DFT results

intermetallic NbMnIn in P63/mmc by r²SCAN (remark: doubtful) => spin polarisation near the Fermi level 6.53 %
KB2AsO6 in R-3, on the lattice of KB2SbO6 by SevenNet-0 (machine-learned potential) => bulk modulus 39 GPa
cerium copper hafnium nitride CeCuHf2N4 in Cmcm, +1.6% biaxial strain in the (001) plane by r²SCAN => net moment 0.09 μB per atom
Lu2Cr2C3 in C2/m, +1.6% biaxial strain in the (100) plane by r²SCAN => longest distance from Lu to its first shell of neighbours 2.576 Å, strain normal to the (100) plane -1.677 %